First-principles data

At the r2SCAN level, ScAgSrTe3 (No. 62) shows a r²SCAN energy gap without spin-orbit interaction of 0.75 eV.

According to r2SCAN, AgZnScF6 (P-31c) has a r²SCAN energy gap without spin-orbit interaction of 3.18 eV.

According to r2SCAN, Ti3Mg2O8 (No. 12) has a r²SCAN energy gap without spin-orbit interaction of 2.94 eV.

At the r2SCAN level, Li4UO5 (I4/m) shows a r²SCAN energy gap without spin-orbit interaction of 2.36 eV.